formula, space group, functional, result
hexagonal Sr5O(AsO4)3, "P63/m, no. 176", r²SCAN and HSE06, optical permittivity ε_opt 2.80; ε_ionic 6.59; RI 1.67; birefringence Δn 0.016; normal-incidence reflectivity from ε∞ 0.063; αe 29.1 Å³ per formula unit
DyMoO4Br, P-1, hybrid DFT (HSE06), optical permittivity ε_opt 3.61; RI 1.90; birefringence Δn 0.098; normal-incidence reflectivity from ε∞ 0.096; αe 13.7 Å³ per formula unit
monoclinic In4P6N12S, "Cm, no. 8", DFT (r2SCAN), optical permittivity ε_opt 5.52; ε_ionic 8.65; RI 2.35; birefringence Δn 0.090; normal-incidence reflectivity from ε∞ 0.162; αe 44.6 Å³ per formula unit
cubic Y3ScO6, "Ia-3, no. 206", DFT (r2SCAN), optical permittivity ε_opt 3.89; ε_ionic 10.6; RI 1.97; birefringence Δn 0.000; normal-incidence reflectivity from ε∞ 0.107; αe 16.6 Å³ per formula unit
orthorhombic RbP4N7, "Pnma, no. 62", DFT (r2SCAN), optical permittivity ε_opt 3.92; ε_ionic 4.24; RI 1.98; birefringence Δn 0.019; normal-incidence reflectivity from ε∞ 0.108; αe 16.9 Å³ per formula unit
monoclinic Ba2Ru3O8, "C2/m, no. 12", hybrid DFT (HSE06), optical permittivity ε_opt 5.39; RI 2.32; birefringence Δn 0.580; normal-incidence reflectivity from ε∞ 0.158; αe 27.6 Å³ per formula unit
rhombohedral YInSe2, "R3m, no. 160", r²SCAN and r²SCAN+rVV10, optical permittivity ε_opt 8.82; ε_ionic 26.0; RI 2.97; birefringence Δn 0.273; normal-incidence reflectivity from ε∞ 0.246; αe 19.5 Å³ per formula unit
pyrite-type CdSe2, -, hybrid DFT (HSE06), optical permittivity ε_opt 8.04; RI 2.84; birefringence Δn 0.000; normal-incidence reflectivity from ε∞ 0.229; αe 12.2 Å³ per formula unit